Computed values

Formula, Symmetry, System, Functional, Remark, Result
orthorhombic Bi3TiO7, C2221, -, r²SCAN, -, formation energy from the elements -1.8 eV per atom
orthorhombic Ba2Ge, Pnma, n-type conduction, r²SCAN+SOC, "The undoped crystal's own electrons and holes change the coefficient by 10 μV/K or more up to 10¹⁸ per cm³ at 300 K, up to 10¹⁹ at 600 K and up to 10²⁰ at 900 K, and the second set's often at heavier doping and lower temperature too. Those values hang on the gap, and on giving electrons and holes the same relaxation time. r2SCAN usually makes a gap too narrow. HSE06 gives these bands a gap of 0.33 eV", absolute Seebeck coefficient S(T = 600 K) at doping level N = 1e+18 cm⁻³ -52 uV/K; absolute Seebeck coefficient S(T = 600 K) at doping level N = 1e+19 cm⁻³ -188 uV/K; absolute Seebeck coefficient S(T = 600 K) at doping level N = 1e+20 cm⁻³ -117 uV/K; absolute Seebeck coefficient S(T = 600 K) at doping level N = 1e+21 cm⁻³ -55 uV/K
cubic Zr9Co7In14, Fm-3m, -, r²SCAN, -, dν/dP of the highest-wavenumber mode 2.1 cm-1/GPa; Grüneisen parameter of the highest-frequency mode 0.97; minimum phonon Gruneisen parameter with a low-frequency cutoff of 50 cm-1 0.97; bulk modulus (K) 106 GPa
trigonal CsInMo2O8, P-3m1, -, r²SCAN, has imaginary modes; without LO-TO splitting, top zone-centre optical mode 984 cm-1
rhombohedral CsTbS2, R-3m, -, r²SCAN+rVV10, -, Cs c-axis RMS displacement at 298 K 0.112 Å; r.m.s. amplitude of thermal vibration of Cs transverse to the c-axis at T = 298 K 0.131 Å; Tb c-axis RMS displacement at 298 K 0.092 Å; r.m.s. amplitude of thermal vibration of Tb transverse to the c-axis at T = 298 K 0.083 Å; S c-axis RMS displacement at 298 K 0.093 Å; r.m.s. amplitude of thermal vibration of S transverse to the c-axis at T = 298 K 0.093 Å
defect pyrochlore CsFe2F6, Pnma, -, r²SCAN+U, -, isochoric specific heat capacity (298 K) 0.543 J/(g K)
cubic Ta6Ni16Si7, Fm-3m, -, r²SCAN, -, orientation-averaged linear expansion coefficient α(300 K) 8.2 ppm/°C; mean α_L (300–1000 K) 8.9 ppm/°C; fully quasi-harmonic thermal expansion coefficient at 300 K 8.6 ppm/°C; electronic contribution to the thermal expansion coefficient 0.1 ppm/°C; Gruneisen constant at 300 K 1.92; thermal pressure coefficient at 300 K 6.0 MPa/K
triclinic AgMg2WO6, P1, -, r²SCAN and HSE06, signs depend on the cell's orientation, piezo coefficient d21 -0.6 pC/N; piezo coefficient d22 1.3 pC/N; piezo coefficient d23 1.3 pC/N; piezo coefficient d24 9.6 pC/N; piezo coefficient d25 4.1 pC/N; piezo coefficient d26 2.3 pC/N
hexagonal BaCuBi, P63/mmc, n-type conduction, r²SCAN+SOC, "The undoped crystal's own electrons and holes change the coefficient by 10 μV/K or more up to 10²⁰ per cm³ at 300 K, up to 10²¹ at 600 K and up to 10²¹ at 900 K, and the second set's often at heavier doping and lower temperature too. Those values hang on the overlap, and on giving electrons and holes the same relaxation time. r2SCAN can close a real gap", absolute Seebeck coefficient S(T = 900 K) at doping level N = 1e+18 cm⁻³ -18 uV/K; absolute Seebeck coefficient S(T = 900 K) at doping level N = 1e+19 cm⁻³ -21 uV/K; absolute Seebeck coefficient S(T = 900 K) at doping level N = 1e+20 cm⁻³ -48 uV/K; absolute Seebeck coefficient S(T = 900 K) at doping level N = 1e+21 cm⁻³ -113 uV/K
triclinic Na4TiO4, P-1, at 300 K, r²SCAN, -, cubic anharmonicity of the forces at classical thermal amplitudes as a percentage of the harmonic term 18; percent of heat-carrying phonon scattering due to four-phonon processes 8; percent of lattice heat conduction due to interband phonon tunneling 15
orthorhombic AgSe3I, Pmna, -, r²SCAN+rVV10, -, phonon free energy F_ph(50 K) 19 meV/atom; phonon free energy F_ph(100 K) 10 meV/atom; phonon free energy F_ph(200 K) -21 meV/atom; phonon free energy F_ph(298 K) -64 meV/atom; phonon free energy F_ph(600 K) -239 meV/atom; phonon free energy F_ph(1000 K) -530 meV/atom
IrF3, R-3c, -, r²SCAN+SOC, "The undoped crystal's own electrons and holes change the coefficient by 10 μV/K or more up to 10¹⁸ per cm³ at 900 K, and the second set's often at heavier doping and lower temperature too. Those values hang on the gap, and on giving electrons and holes the same relaxation time. r2SCAN usually makes a gap too narrow. HSE06 gives these bands a gap of 3.11 eV", ratio of a-axis electrical conductivity to relaxation time at 900 K without doping 0.0011 ×10¹⁸ per Ω m s; ratio of c-axis electrical conductivity to relaxation time at 900 K without doping 0.0011 ×10¹⁸ per Ω m s
triclinic NaGdCl4, P-1, at 300 K, r²SCAN+rVV10, -, heat-carrier mean free path (median) 9.3 nm; median heat-carrier speed 1.7 km/s; median lifetime of the phonons responsible for heat conduction 4.8 ps
monoclinic KNiTc2O8, C2/m, -, r²SCAN+U, has imaginary modes, most negative phonon frequency -77 cm-1
trigonal K2MgRuH6, P-3m1, -, r²SCAN, -, square root of the per-axis mean-square displacement (MSD) of K at 0 K 0.067 Å; square root of the per-axis mean-square displacement (MSD) of Mg at 0 K 0.060 Å; square root of the per-axis mean-square displacement (MSD) of Ru at 0 K 0.041 Å; square root of the per-axis mean-square displacement (MSD) of H at 0 K 0.147 Å
monoclinic TlBSe3, Cc, holes, HSE06+SOC, -, absolute Seebeck coefficient S(T = 600 K) at doping level N = 1e+18 cm⁻³ 618 uV/K; absolute Seebeck coefficient S(T = 600 K) at doping level N = 1e+19 cm⁻³ 420 uV/K; absolute Seebeck coefficient S(T = 600 K) at doping level N = 1e+20 cm⁻³ 228 uV/K; absolute Seebeck coefficient S(T = 600 K) at doping level N = 1e+21 cm⁻³ 73 uV/K